Formula  Space group  Method  Lowest zone-center optical phonon frequency (negative if imaginary) [cm⁻¹]
NaScZr2O6  I-42m  SevenNet-l3i5 (machine-learned potential)  -225.5